{"formula": "PbZrS3", "sg": "Pnma", "case": "(103) surface", "xc": "r2SCAN+rVV10", "surface energy per unit area [J/m2]": 0.42}
{"formula": "monoclinic rubidium molybdate (Rb2MoO4)", "sg": "C2/m", "case": "(11-1) surface", "xc": "r²SCAN", "surface energy per unit area [J/m2]": 0.25}
{"formula": "orthorhombic Er2FeGe4(011) surface", "sg": "Amm2", "xc": "r2SCAN+rVV10", "surface energy per unit area [J/m2]": 1.48}
{"formula": "triclinic sodium orthostannate (Na4SnO4)", "sg": "P-1", "case": "(011) surface", "xc": "r2SCAN+rVV10", "surface energy per unit area [J/m2]": 0.61}
{"formula": "orthorhombic SrNiSn2(110) surface", "sg": "Cmcm", "case": "spin-unpolarized", "xc": "r2SCAN+rVV10", "surface energy per unit area [J/m2]": 0.90}
{"formula": "Ba3Si2As4", "sg": "C2/c", "case": "(001) surface", "xc": "r²SCAN", "surface energy per unit area [J/m2]": 0.38}
{"formula": "V2SiO5", "sg": "P-1", "case": "(100) surface", "xc": "r²SCAN", "surface energy per unit area [J/m2]": 1.24}
{"formula": "hexagonal SmAg2Zn3(20-21) surface", "sg": "P6/mmm", "xc": "r²SCAN", "surface energy per unit area [J/m2]": 1.20}